Q: What does HSE06 on r2SCAN geometries give for a Ga atom (bonded to 5 O; to 4 O without the defect; 3.26 Å from the defect) at an O vacancy (charge +2; the missing O was bonded to 2 In and 1 Zn; nearest metals In at 2.5 Å, Zn at 2.6 Å, In at 2.7 Å, Ga at 3.3 Å and Ga at 3.6 Å) in InGaZnO$_4$ in a low-density amorphous state at 4.75 g/cm³ (remark: such values missed their lab check; a learned potential made the glass; the structure isn't a minimum in HSE06; includes a lasting rearrangement of the glass)?
A: The quadrupole coupling C_Q of ⁷¹Ga is -10.6 MHz.

Q: What does HSE06 on r2SCAN geometries give for a Ga atom (neighbours O at 1.85, 1.85 and 1.92 Å; H at 1.54 Å; nearest metal Ga at 2.97 Å; 1.54 Å from the defect) at interstitial H (charge -1; as H on metal; nearest metals Ga at 1.5 Å, Ga at 2.7 Å, Ga at 2.9 Å, Ga at 3.1 Å and Ga at 3.4 Å) in a-Ga$_2$O$_3$ (remark: such values missed their lab check; a learned potential made the glass; usually not the lowest form at this charge)?
A: The quadrupole coupling C_Q of ⁷¹Ga is -30.6 MHz and the field-gradient asymmetry η is 0.65.

Q: What does HSE06 on r2SCAN geometries give for a Ga atom (bonded to 4 O; 2.69 Å from the defect) at interstitial H (charge -1; as H on metal; nearest metals Zn at 1.6 Å, Ga at 1.8 Å, Ga at 2.7 Å, Ga at 3.4 Å and Ga at 3.4 Å) in amorphous In-Ga-Zn oxide (In:Ga:Zn = 1:4:1) (remark: such values missed their lab check; a learned potential made the glass; usually not the lowest form at this charge; the sign means little, as η is near 1)?
A: The quadrupole coupling C_Q of ⁷¹Ga is 12.6 MHz.

Q: What does DFT-r2SCAN give for a Ga atom (bonded to 4 O; 3.05 Å from the defect) at an O vacancy holding two H (charge +2; as one H on metal and a hydroxyl; the missing O was bonded to 1 Ga and 3 Zn; nearest metals Ga at 1.7 Å, Zn at 2.1 Å, Zn at 2.2 Å, Zn at 2.7 Å and Ga at 3.0 Å) in amorphous In-Ga-Zn oxide (In:Ga:Zn = 1:3:2) (remark: such values missed their lab check; a learned potential made the glass; includes a lasting rearrangement of the glass)?
A: The quadrupole coupling C_Q of ⁷¹Ga is 8.4 MHz and the field-gradient asymmetry η is 0.59.